{"formula": "hafnium oxide (HfO2)", "case": "O primary knock-on atom (PKA), monoclinic baddeleyite structure, axes a < b < c, β = 99°, bonded to 3 Hf, 192-atom cell at 0 K, kicked about 3° off the line of one of its bonds, towards that neighbour, 3° from pointing at a bonded neighbour, 68° from the c axis, on a line that passes 0.1 Å from the Hf atom 2.0 Å ahead", "xc": "r2SCAN molecular dynamics", "farthest excursion of the struck atom (after a recoil of 11.9 eV) [Å]": 0.82, "farthest excursion of the struck atom (after a recoil of 20.6 eV) [Å]": 1.16, "farthest excursion of the struck atom (after a recoil of 29.7 eV) [Å]": 1.65}
{"formula": "magnesium oxide (MgO)", "sg": "Fm-3m", "case": "O primary knock-on atom (PKA), 6 Mg nearest neighbours, 184-atom supercell at 0 K, initial velocity ~3° from [100] and 3° from the vector to one of those neighbours, aimed to miss the Mg atom 2.1 Å ahead by 0.1 Å", "xc": "r2SCAN molecular dynamics", "farthest excursion of the struck atom (after a recoil of 88.7 eV) [Å]": 1.44, "farthest excursion of the struck atom (after a recoil of 97.2 eV) [Å]": 1.47, "farthest excursion of the struck atom (after a recoil of 106 eV) [Å]": 1.51}
{"formula": "aluminum nitride (AlN)", "sg": "P6_3mc", "case": "N primary knock-on atom (PKA), wurtzite lattice, 4 Al nearest neighbours, simulation cell of 192 atoms at 0 K, initial velocity at roughly 3° to [10-10] and 59° to the direction towards a bonded neighbour, along a line passing 0.5 Å from the Al atom 3.6 Å in front", "xc": "r2SCAN molecular dynamics", "farthest excursion of the struck atom (after a recoil of 11.9 eV) [Å]": 1.71, "farthest excursion of the struck atom (after a recoil of 14.3 eV) [Å]": 2.28, "farthest excursion of the struck atom (after a recoil of 15.7 eV) [Å]": 3.16, "farthest excursion of the struck atom (after a recoil of 17.2 eV) [Å]": 3.55}
{"formula": "SiO2", "case": "recoiling Si atom, α-quartz structure, bonded to 4 O, 180-atom cell at 0 K, kicked along [0.5 0.5 -1 -0.51], 36° from pointing at a bonded neighbour, on a line that passes 0.7 Å from the O atom 3.4 Å ahead", "xc": "r2SCAN molecular dynamics", "farthest excursion of the struck atom (after a recoil of 11.9 eV) [Å]": 0.89, "farthest excursion of the struck atom (after a recoil of 17.2 eV) [Å]": 1.27, "farthest excursion of the struck atom (after a recoil of 20.6 eV) [Å]": 1.65, "farthest excursion of the struck atom (after a recoil of 24.8 eV) [Å]": 2.11, "farthest excursion of the struck atom (after a recoil of 29.7 eV) [Å]": 2.43, "farthest excursion of the struck atom (after a recoil of 35.7 eV) [Å]": 3.07}
{"formula": "SiC", "sg": "P63mc", "case": "recoiling C atom, 4H polytype, on one of the polytype's inequivalent sites, bonded to 4 Si, 192-atom cell at 0 K, kicked along [0.59 -1 0.41 -0.04], 34° from pointing at a bonded neighbour, on a line that passes 0.4 Å from the C atom 3.0 Å ahead", "xc": "r2SCAN molecular dynamics", "farthest excursion of the struck atom (after a recoil of 11.9 eV) [Å]": 1.26, "farthest excursion of the struck atom (after a recoil of 14.3 eV) [Å]": 1.49, "farthest excursion of the struck atom (after a recoil of 17.2 eV) [Å]": 1.95, "farthest excursion of the struck atom (after a recoil of 20.6 eV) [Å]": 2.99, "farthest excursion of the struck atom (after a recoil of 24.8 eV) [Å]": 3.82, "farthest excursion of the struck atom (after a recoil of 27.1 eV) [Å]": 3.80}